Computed values

At the DFT (PBE) level, TiIrBe in P-62m shows a density of 10.91 g/cm³, an energy above competing phases of -125 meV/atom, a cohesive energy of 6.23 eV/atom and a states at Fermi level of 0.22 per eV per atom.

According to r²SCAN+rVV10, Sr2OI2 in Ibam has a density of 4.73 g/cm³, an energy above competing phases of -9 meV/atom and a cohesive energy of 4.35 eV/atom.

At the r²SCAN+rVV10 level, NaBa4Sb3O in I4/mcm, no. 140 shows a density of 5.09 g/cm³, an energy above competing phases of -17 meV/atom and a cohesive energy of 3.93 eV/atom.

According to r²SCAN+rVV10, BSeBr in Pnma, no. 62 has a density of 3.65 g/cm³, an energy above competing phases of 60 meV/atom and a cohesive energy of 3.79 eV/atom.

According to r²SCAN+rVV10, Na2CuP in Cmcm, no. 63 has a density of 3.05 g/cm³, an energy above competing phases of -39 meV/atom and a cohesive energy of 2.94 eV/atom.

At the DFT (r2SCAN) level, Sr7Ti9P4O16 in P4/mmm, no. 123 shows a density of 4.72 g/cm³, an energy above competing phases of 24 meV/atom, a cohesive energy of 6.03 eV/atom and a states at Fermi level of 0.30 per eV per atom.

According to r²SCAN+rVV10, Cs2TlHgBr2Cl4 in I4/mmm, no. 139 has a density of 4.97 g/cm³, an energy above competing phases of 26 meV/atom, a cohesive energy of 2.73 eV/atom and a states at Fermi level of 0.12 per eV per atom.

According to r²SCAN+rVV10, LiBa2Sb3 in I4mm has a density of 5.64 g/cm³, an energy above competing phases of 94 meV/atom, a cohesive energy of 3.36 eV/atom and a states at Fermi level of 0.44 per eV per atom.